GdBS3 in Pna21 was studied in PBE, where its largest atomic magnetic moment equals 6.90 μ_B, its magnetization equals 0.00 T and its energetic preference for ferromagnetism over the lowest-lying alternative ordering equals -1 meV per magnetic atom.

LiFe6Ge6 (lithium iron germanide) in P6/mmm, hexagonal was studied in PBE, where its largest atomic magnetic moment equals 1.66 μ_B, its magnetization equals 0.00 T, its magnitude of the spin polarization at the Fermi level equals 0.0 % and its energetic preference for ferromagnetism over the lowest-lying alternative ordering equals -28 meV per magnetic atom.

Within r2SCAN+U, Cs2AlCrF6 (cesium aluminum chromium fluoride) in Fm-3m, cubic (remark: the magnetic order is undecided) is found to have a largest atomic magnetic moment of 4.21 μ_B, a magnetization of 0.36 T and an energetic preference for ferromagnetism over the lowest-lying alternative ordering of 0.0 meV per magnetic atom.

Within r2SCAN, KMnSb2 (potassium manganese antimonide) in P4/nmm, tetragonal is found to have a largest atomic magnetic moment of 4.07 μ_B, a magnetization of 0.00 T, a magnitude of the spin polarization at the Fermi level of 0.0 % and an energetic preference for ferromagnetism over the lowest-lying alternative ordering of -148 meV per magnetic atom.

Within r2SCAN, V3Sb2 in C2/m is found to have a largest atomic magnetic moment of 1.60 μ_B, a magnetization of 0.24 T, a magnitude of the spin polarization at the Fermi level of 2 % and an energetic preference for ferromagnetism over the lowest-lying alternative ordering of -46 meV per magnetic atom.

Li9Fe5O14 (lithium iron oxide) in P-1, triclinic was studied in r2SCAN+U, where its largest atomic magnetic moment equals 3.86 μ_B, its magnetization equals 0.00 T and its energetic preference for ferromagnetism over the lowest-lying alternative ordering equals -18 meV per magnetic atom.

Within r2SCAN, GdMg2Tl5 in P4/mmm is found to have a largest atomic magnetic moment of 7.34 μ_B, a magnetization of 0.43 T, a magnitude of the spin polarization at the Fermi level of 5 % and an energetic preference for ferromagnetism over the lowest-lying alternative ordering of 0.1 meV per magnetic atom.

NaNpO3 (sodium neptunium oxide) in Im-3, cubic was studied in r2SCAN, where its largest atomic magnetic moment equals 1.84 μ_B, its magnetization equals 0.33 T and its energetic preference for ferromagnetism over the lowest-lying alternative ordering equals 16 meV per magnetic atom.

Within r2SCAN+U+rVV10, fluorite-type MnF2 is found to have a largest atomic magnetic moment of 4.39 μ_B, a magnetization of 0.00 T and an energetic preference for ferromagnetism over the lowest-lying alternative ordering of -7 meV per magnetic atom. In the lab, MnF2 (rutile, P42/mnm) shows an ordered moment of 5 μB (for Mn).

intermetallic MnBe3 in Cmmm, orthorhombic was studied in PBE, where its largest atomic magnetic moment equals 0.56 μ_B, its magnetization equals 0.00 T, its magnitude of the spin polarization at the Fermi level equals 0.0 % and its energetic preference for ferromagnetism over the lowest-lying alternative ordering equals -112 meV per magnetic atom.

Within r2SCAN+U, BaLaCrO4 in I4mm is found to have a largest atomic magnetic moment of 2.37 μ_B, a magnetization of 0.00 T and an energetic preference for ferromagnetism over the lowest-lying alternative ordering of -69 meV per magnetic atom.

Within r2SCAN, Ba2CuPdO4 (barium copper palladium oxide) in Imma, orthorhombic is found to have a largest atomic magnetic moment of 0.48 μ_B, a magnetization of 0.00 T and an energetic preference for ferromagnetism over the lowest-lying alternative ordering of -74 meV per magnetic atom.

RbTcF4 (rubidium technetium fluoride) in C2/c, monoclinic was studied in r2SCAN+rVV10, where its largest atomic magnetic moment equals 1.19 μ_B, its magnetization equals 0.00 T and its energetic preference for ferromagnetism over the lowest-lying alternative ordering equals -16 meV per magnetic atom.

Within PBE, Fe2Hf5O13 (iron hafnium oxide) in P2/m, monoclinic is found to have a largest atomic magnetic moment of 3.21 μ_B, a magnetization of 0.00 T and an energetic preference for ferromagnetism over the lowest-lying alternative ordering of -518.1 meV per magnetic atom.

MnFe6Ge6 (manganese iron germanide) in P6/mmm, hexagonal was studied in PBE, where its largest atomic magnetic moment equals 3.62 μ_B, its magnetization equals 0.00 T, its magnitude of the spin polarization at the Fermi level equals 0.0 % and its energetic preference for ferromagnetism over the lowest-lying alternative ordering equals -9 meV per magnetic atom.

Mg3Cr2Tc3O12 (magnesium chromium technetium oxide) in R3, rhombohedral was studied in r2SCAN+U, where its largest atomic magnetic moment equals 2.43 μ_B, its magnetization equals 0.00 T and its energetic preference for ferromagnetism over the lowest-lying alternative ordering equals -89 meV per magnetic atom.

Co5S6 (cobalt sulfide) in R-3, rhombohedral was studied in r2SCAN, where its largest atomic magnetic moment equals 2.12 μ_B, its magnetization equals 0.08 T, its magnitude of the spin polarization at the Fermi level equals 6 % and its energetic preference for ferromagnetism over the lowest-lying alternative ordering equals -86.4 meV per magnetic atom.

intermetallic NbNiAl in Cmcm, orthorhombic was studied in r2SCAN+rVV10 (remark: the magnetic order is undecided), where its largest atomic magnetic moment equals 0.37 μ_B, its magnetization equals 0.23 T, its magnitude of the spin polarization at the Fermi level equals 14 % and its energetic preference for ferromagnetism over the lowest-lying alternative ordering equals 0.0 meV per magnetic atom.

Cs2Co2O5 (cesium cobalt oxide) in R-3m, rhombohedral was studied in r2SCAN+U, where its largest atomic magnetic moment equals 2.74 μ_B, its magnetization equals 0.00 T and its energetic preference for ferromagnetism over the lowest-lying alternative ordering equals -438.7 meV per magnetic atom.

Rb2CuMgF6 (rubidium copper magnesium fluoride) in Pmmm, orthorhombic was studied in r2SCAN, where its largest atomic magnetic moment equals 0.81 μ_B, its magnetization equals 0.09 T and its energetic preference for ferromagnetism over the lowest-lying alternative ordering equals 2 meV per magnetic atom.

Within r2SCAN, intermetallic MnCo2Pt2 in C2/m, monoclinic is found to have a largest atomic magnetic moment of 3.85 μ_B, a magnetization of 1.45 T, a magnitude of the spin polarization at the Fermi level of 44 % and an energetic preference for ferromagnetism over the lowest-lying alternative ordering of 29.8 meV per magnetic atom.

Within r2SCAN+U, CaCrF4 (calcium chromium fluoride) in Fddd, orthorhombic is found to have a largest atomic magnetic moment of 3.12 μ_B, a magnetization of 0.60 T and an energetic preference for ferromagnetism over the lowest-lying alternative ordering of 1 meV per magnetic atom.

Bi4NiCoO8 (bismuth nickel cobalt oxide) in P4/n, tetragonal was studied in r2SCAN+U, where its largest atomic magnetic moment equals 2.51 μ_B, its magnetization equals 0.00 T and its energetic preference for ferromagnetism over the lowest-lying alternative ordering equals -3 meV per magnetic atom.

Mn(NH2)2 in Ibam, orthorhombic was studied in r2SCAN, where its largest atomic magnetic moment equals 3.78 μ_B, its magnetization equals 0.00 T and its energetic preference for ferromagnetism over the lowest-lying alternative ordering equals -270 meV per magnetic atom.